Compound, Case, Method, Remark, Result
"Ru thermal ALD on Ru(10-15) with Ru(acac)3 as precursor, O3 as first co-reactant and H2 as second co-reactant", "doses: 10 Pa for 2 s then 100 Pa for 10 s then 100 Pa for 10 s, with 5 s purges, acac: acetylacetonate", a mean-field microkinetic model on r²SCAN+rVV10//rev-vdW-DF2 (worse than guessing on published processes), "this model missed its lab check; every site acts as a step edge in the model; the precursor already loosens a ligand as it lands; the model has no sink for the precursor's carbon, so any that stays limits growth; self-limited growth", net number of Ru atoms deposited per unit area per cycle at 200 °C 0.98 atoms/nm²; net number of Ru atoms deposited per unit area per cycle at 300 °C 1.8 atoms/nm²; net number of Ru atoms deposited per unit area per cycle at 400 °C 1.8 atoms/nm²
"thermal ALD of RuSi on Ru/Si-terminated CsCl-type RuSi(110) from Ru(C6H6)(chd), then SiH4, then H2", "doses: 10 Pa for 2 s then 100 Pa for 10 s then 100 Pa for 10 s, with 5 s purges, chd: 1,3-cyclohexadiene", a mean-field microkinetic model on r²SCAN+rVV10//rev-vdW-DF2 (worse than guessing on published processes), "this model missed its lab check; growth from the precursor alone may be false; the model has no sink for the precursor's carbon, so any that stays limits growth; no growth of RuSi, with solid SiC favoured; that may be false, as this functional puts deposition too far uphill", net number of Ru atoms deposited per unit area per cycle at 100 °C 0.00 atoms/nm²; net number of Si atoms deposited per unit area per cycle at 100 °C 0.00 atoms/nm²; net number of Ru atoms deposited per unit area per cycle at 200 °C 0.00 atoms/nm²; net number of Si atoms deposited per unit area per cycle at 200 °C 0.00 atoms/nm²